Computed values

With PET-MAD-S 1.6+D3(BJ) (machine-learned potential), we obtain for tetragonal AcZn2PN4 (space group I-42m, no. 121) (under biaxial strain of +1.5% in the (100) plane) a volume of 12.4 Å³ per atom.
Calculations on tetragonal YRh2NiB (space group P4/mmm, no. 123) with DFT (r2SCAN) (remark: doubtful) yield a phonon-limited in-plane resistivity ρ_ab at room temperature of 10.32 μΩ cm, a ρ_ph(300 K) along c of 20.36 μΩ cm, a dimensionless electron–phonon coupling λ_el-ph of 0.061 and an electron MFP at room temperature of 100.2 nm.